* SiO2/GaN stack with interfaces on the polar GaN faces, N dangling bond (backed by three Ga) with O in place of the N (charge 0; 1.1 Å into the GaN from the interface at the N face (000-1) of GaN; nearest its centre are O at 0.0 Å, Ga at 1.9 Å and Ga at 1.9 Å) in a stack: PBEsol on HSE06 geometries (remark: atoms' shifts narrowly missed their lab check; one small model of the interface) initial-state Ga 2p binding-energy shift caused by the defect (mean over 3 atoms 1.9 Å from the defect's centre) 0.08 eV, initial-state Ga 2p binding-energy shift caused by the defect (one atom 2.9 Å from the defect's centre) -0.02 eV, initial-state N 1s binding-energy shift caused by the defect (mean over 2 atoms 2.9 Å from the defect's centre) -0.04 eV, initial-state N 1s binding-energy shift caused by the defect (one atom 3.0 Å from the defect's centre) -0.03 eV, initial-state O 1s binding-energy shift caused by the defect (one atom 3.0 Å from the defect's centre) -0.09 eV, initial-state N 1s binding-energy shift caused by the defect (mean over 2 atoms 3.1 Å from the defect's centre) 0.09 eV
* amorphous InGaZnO4 with an amorphous SiO2 overlayer, O vacancy with added Cl (charge +1; 2.5 Å into the amorphous InGaZnO4 from the interface; nearest its centre are Cl at 0.0 Å, Zn at 2.4 Å and Ga at 2.7 Å) in a stack: PBEsol on HSE06 geometries (remark: atoms' shifts narrowly missed their lab check; one small model of the interface; includes a wider rearrangement of the stack) initial-state Ga 2p binding-energy shift caused by the defect (one atom 3.5 Å from the defect's centre) 0.17 eV, initial-state O 1s binding-energy shift caused by the defect (one atom 3.6 Å from the defect's centre) 0.08 eV